Calculated properties

When interstitial O near the interface of SiO2 on 4H-SiC(11-20) (1.4 Å into the 4H-SiC from interface 1, bonded to 2 Si at charge +2, bonded to 3 Si at charge -2) is calculated with HSE06 (remark: one site in one model; includes a wider rearrangement of the stack; its rebonding leaves an atom further out short of a bond; the defect moves or rebonds away from this site; this method missed its lab check), the (+1/0) charge transition level above the VBM of 4H-SiC is 0.94 eV, the +1/0 ionization level below the CBM of 4H-SiC is 2.19 eV, the thermodynamic transition level ε(+1/0) relative to the valence band maximum of amorphous SiO2 is 3.34 eV and the energy from the +1/0 transition level up to the amorphous SiO2 CBM is 4.13 eV.
When the Si-site vacancy in the interface region of Al2O3 on a 4H-SiC(0001) substrate (0.8 Å into the 4H-SiC from interface 1, the Si face, (0001), of 4H-SiC against Al2O3, at a site bonded to 3 C + 1 O) is calculated with TASK (remark: one site in one model; a metastable level in HSE06; the defect moves or rebonds away from this site; a broken-symmetry spin state; the same calculation in HSE06 missed its lab check), the (+1/0) charge transition level above the VBM of 4H-SiC is 1.96 eV.